crystal & space group & functional & mean interband ε2 from 800 to 2500 nm \\
\hline
Ca$_2$Pd$_3$Au$_3$ & Pmmm & r2SCAN meta-GGA & 28 \\
Pd$_4$Si & Cmmm & r2SCAN meta-GGA & 27 \\
Sr$_2$AgGe$_2$Si & Fmmm & r2SCAN meta-GGA & 14 \\
ScPd12Sn3 & P4/mmm & r2SCAN meta-GGA & 45 \\
Nb1 Te4 W1 & Cm, #8 & r2SCAN+rVV10 & 15 \\
NiPd$_4$Ag & P4/mmm & r2SCAN meta-GGA & 45 \\
B1 La2 Pt6 Zn1 & R3̄m, #166 & r2SCAN meta-GGA & 28 \\
Ti$_3$Ir$_4$Zn & Pmma & r2SCAN meta-GGA & 31 \\
Ca3Ir2C & C2/c & r2SCAN meta-GGA & 16 \\
La$_2$ScNi$_3$Ge$_4$ & P$\bar{4}$m2 & r2SCAN meta-GGA & 25 \\
CaW2Al4 & I4/mmm & r2SCAN meta-GGA & 28 \\
Sc$_3$Ag$_4$Ge$_2$Si$_2$ & Immm & r2SCAN meta-GGA & 19 \\